We ran DFT (r2SCAN) on Pb_Sn (next to 4 S and 2 Se) in a sheet of HfSn2S3Se3 (10% Pb doping) and found that its computed largest E_g near the Fermi energy is 0.537 eV and its computed energy gap between occupied and unoccupied states is 0.537 eV.
We ran DFT-PBEsol on the (110) surface of ZrPbO4 (I41md, no. 109) (film thickness 7.4 Å) and found that its computed E_g is 1.19 eV.
When Ba substituting for La in SrLaAuIn (F-43m) (1 in 8) is calculated with WC (remark: doubtful: it includes the strain energy of another functional's geometry), the substitution energy E_sub is 0.02 eV.
When Ag substituting for Mo in scheelite-type SrMoO4 (I41/a) (1 in 4) is calculated with DFT (r2SCAN), the computed largest E_g near the Fermi energy is 1.490 eV and the computed energy gap between occupied and unoccupied states is 0.639 eV.
When BaPd2Ag4 (I4/mmm) is calculated with DFT-PBEsol, the bulk modulus K is 95 GPa.
We ran hybrid DFT (HSE06) on a (110) film of Ir5CoAl4 (about 8 Å thick) and found that its D(E) averaged from about 0.2 eV below to about 0.2 eV above E_F is 0.299 states/eV per atom and its largest single-site spin moment (m_max) is 2.532 μB.
When Pt2Ag3 (P42/m, no. 84) is calculated with SevenNet-0 (machine-learned potential) (remark: without LO-TO splitting), the ω_max(Γ) is 159 cm^-1.
We ran SCAN+rVV10 on Al_Sn in SnS2 (I-42d, no. 122) (substituted fraction x = 1/10) and found that its total spin magnetic moment of the cell is 1 μB and its largest single-site spin moment (m_max) is 0.096 μB.